DFT results

With r2SCAN+rVV10, we obtain for SiMe3(OH) adsorbed on bare Ir(111) (molecular adsorption, coverage 0.98 nm⁻²) a shortest bond from adsorbate O to surface Ir of 2.21 Å, a largest change in Si-O bond length on adsorption of 0.050 Å and a largest change in Si-C bond length on adsorption of -0.016 Å.